DFT results

| formula | case | functional | remark | ¹⁷O quadrupolar coupling constant C_Q [MHz] |
|---|---|---|---|---|
| amorphous InGaZnO4 of low density (5.53 g/cm³) | O atom (bonded to 2 In and 1 Ga; 3.07 Å from the defect) at an O vacancy holding one H (charge +1; as H on metal; the missing O was bonded to 2 In and 1 Ga; nearest metals In at 2.1 Å, In at 2.2 Å, Ga at 2.9 Å, Zn at 3.8 Å and Zn at 4.1 Å) | HSE06 on r²SCAN geometries | such values missed their lab check; a learned potential made the glass | 5.39 |